DFT results

We ran optB88-vdW//r2SCAN+rVV10 on the reaction HfCp(OMe)3 → C8H13HfO3* + H* (by C-H scission; HfCp(OMe)3 = (cyclopentadienyl)trimethoxohafnium) at a full inhibitor layer of (dimethylamino)trimethylsilane (bound by SiMe3(NMe2) → SiC5H14N* + ½ H2; 2.0 per nm²) on clean W(110) surface (cell footprint 1.48 nm²) (remark: not checked against measurements; the inhibitors move aside, over an unknown barrier) and found that its TS energy relative to separated reactants is 0.23 eV, its ΔE‡ (from the adsorbed state) is 1.15 eV, its change in transition-state energy on inhibition, inhibited minus uninhibited, most favourable site on each surface is 2.67 eV and its energy change of reaction from isolated reactants to adsorbed products is -1.00 eV.
When the initial uptake of (cyclopentadienyl)indium with no inhibitor on bare TiN(100) versus amorphous SiO2 with 4.1 OH per nm² (precursor at 10 Pa) is calculated with transition-state theory on optB88-vdW//r2SCAN+rVV10 (no better than guessing on published processes) (remark: r2SCAN+rVV10 missed its lab check on sticking probabilities; first steps on ideal surfaces, not a film's selectivity; one patch of a glass that a learned potential made; the limits are for a further step that takes 1 s or no time; the reference surface relaxed to a lower form; the slab has a lower form; this approach missed its lab check on selectivity; uptake on TiN(100) may be too low), the lower limit of log10(uptake rate on TiN(100) / uptake rate on SiO$_{2}$) at 150 °C is -2.9, the lower limit of log10(uptake rate on TiN(100) / uptake rate on SiO$_{2}$) at 250 °C is -4.9, the lower limit of log10(uptake rate on TiN(100) / uptake rate on SiO$_{2}$) at 350 °C is -6.3, the upper limit of lg(R_TiN(100)/R_SiO$_{2}$) at T = 150 °C is 0.2, the upper limit of lg(R_TiN(100)/R_SiO$_{2}$) at T = 250 °C is 0.1 and the upper limit of lg(R_TiN(100)/R_SiO$_{2}$) at T = 350 °C is 0.0.
When a 5-layer stack of WS2 in AbA BcB AbA BcB CaC stacking (stacking sequence read from the bottom up, capital letters denote anions) is calculated with r2SCAN+rVV10 (remark: not checked against measurements), the mean on-site electrostatic potential of layer 2 with respect to that of layer 1 (layers labeled from the bottom) is -46.0 mV, the transferred electron density Δn from layer 1 (lower) to layer 2 (upper) is 1.66 ×10¹² cm⁻², the mean on-site electrostatic potential of layer 3 with respect to that of layer 2 (layers labeled from the bottom) is 54.7 mV, the transferred electron density Δn from layer 2 (lower) to layer 3 (upper) is -1.73 ×10¹² cm⁻², the mean on-site electrostatic potential of layer 4 with respect to that of layer 3 (layers labeled from the bottom) is -55.2 mV and the transferred electron density Δn from layer 3 (lower) to layer 4 (upper) is 1.72 ×10¹² cm⁻².
We ran harmonic transition-state theory on rev-vdW-DF2 on bond scission in Ta(HI)NI$_{3}$* to give TaNI$_{3}$* and HI* on the N-terminated ε-TaN(10-11) slab (remark: this method missed its lab check on barriers; the path may rise further; only an estimate, as no saddle converged) and found that its log10(k$_{1}$/s⁻¹), forward step, T = 200 °C is 12.2, its log10(k$_{1}$/s⁻¹), forward step, T = 300 °C is 12.2, its log10(k$_{1}$/s⁻¹), forward step, T = 400 °C is 12.2 and its 300 °C reverse rate constant per site at unit coverages, log10(k/s⁻¹) is -4.5.
We ran rev-vdW-DF2 on r2SCAN+rVV10 geometries on one Ne atom in non-crystalline Si$_{3}$N$_{4}$ (in the ring of 5 Si and 5 N forming one cell's limiting constriction, whose centre lies 1.69 Å from the nearest atom of the undistorted network, shortest contact 2.07 Å for Ne···N) (remark: not checked against measurements; a learned potential made the glass) and found that its activation energy of permeability (peak of the lowest-barrier path across the glass, gas-phase reference) is 4.21 eV and its bottleneck energy of the easiest diffusion path through the glass, relative to the most stable site is 3.50 eV.
We ran transition-state theory on rev-vdW-DF2//r2SCAN+rVV10 on the reaction Hf(OtBu)4 → C16H35HfO4* + H* (by C-H scission; Hf(OtBu)4 = tetrakis(tert-butoxo)hafnium) at a full inhibitor layer of bis(dimethylamino)dimethylsilane (bound by SiMe2(NMe2)2 → SiC6H17N2* + ½ H2; 1.9 per nm²) on clean Ru(0001) surface (1.57 nm² supercell, gas pressure 10 Pa) (remark: not checked against measurements; assumes that the H is carried off; the inhibitors move aside, over an unknown barrier; with estimated vibrations) and found that its log10 of the net rate per site in s⁻¹ at 150 °C, for this reaction in the absence of competing ones is -20.6, its log10 of the net rate per site in s⁻¹ at 250 °C, for this reaction in the absence of competing ones is -17.8 and its log10 of the net rate per site in s⁻¹ at 350 °C, for this reaction in the absence of competing ones is -15.8.
We ran HSE06 on a N vacancy in wurtzite AlN (P6$_{3}$mc) (charge -2, spin 1/2, about Cs symmetry, nucleus: Al with 4 N at 1.87 to 1.91 Å, 3.35 Å from the atom with the most spin, mean of 2 alike) (remark: the isotropic part lacks core polarization) and found that its isotropic component of the aluminum-27 hyperfine interaction is 12.9 MHz and its b(²⁷Al) = (A$_{∥}$ − A$_{iso}$)/2 is 0.85 MHz.
We ran r2SCAN on r2SCAN+rVV10 geometries on the reaction Al-O + H2O → Al-OH + H-O of one molecule with one Al-O bond in non-crystalline Al$_{2}$SiO$_{5}$ (attack on the Al of an AlO5 unit at one 1.92 Å bond chosen for a low saddle point, leaving O shared by 3 Al at 124° and 127° to that bond) (remark: barely checked against measurements; a learned potential made the glass; probably about 0.2 eV too low, to judge by coupled cluster on molecules; the search is unsure in glasses with a metal; a higher saddle may lie on the way) and found that its energy of the activated complex relative to the free gas and the bare glass is -0.99 eV and its activation energy relative to the molecule's lowest-energy state next to the bond is 0.53 eV.